Calculated properties

At the r2SCAN meta-GGA level, Nb5As6 (P-6m2) shows a calculated density of 7.56 g/cm³, a cohesive energy per atom of 5.15 eV per atom and a total density of states (TDOS) at EF of 0.392 per eV per atom. At the HSE06 with spin-orbit coupling level, NbO₂ (No. 14) shows a calculated E_gap of 1.16 eV. Experiment gives NbO2 (I41/a) a band gap of 0.88 eV. According to r²SCAN+U, trirutile MoCr₂O₆ has a heat of formation of -2.17 eV per atom. According to r2SCAN meta-GGA, a (001)-oriented Lu₂PbS₄ surface (No. 62) (remark: on (001), next to Lu and S) has a dissociative adsorption barrier of gas-phase H₂ (r2SCAN) of 1.34 eV, a kinetic barrier to dissociation of surface-bound H₂ with the r2SCAN meta-GGA of 1.51 eV and a r2SCAN TS energy for H₂ dissociation relative to the gas-phase molecule and clean surface of 1.34 eV. According to r2SCAN meta-GGA, a (310)-oriented GaLi₈ surface (No. 139) (remark: perhaps lowered by a distortion) has a γ_surf of 0.52 J m⁻². According to r²SCAN+rVV10, a (0001)-oriented AlGeSe₃ surface (No. 148) has a γ_surf of 0.15 J m⁻². At the r2SCAN meta-GGA level, La₃N₄H₃ (No. 107) shows an atomic volume of 14.7 A^3/atom. According to r2SCAN meta-GGA, the (103) surface of Th2Tc3CoSi4 (Ibam) (no spin) has an electron work function of 4.00 eV.